{"formula": "TiMo2", "sg": "Fmmm", "case": "uniaxially strained by -2% along [010]", "xc": "GGA-PBE", "cell volume per atom [Å³/atom]": 15.8}
{"formula": "ZnGaAlO4", "sg": "Imma", "case": "ε_biax = -2.4% in the (001) plane", "xc": "PBE+D3(BJ)", "conduction-band effective mass [m₀]": 0.30}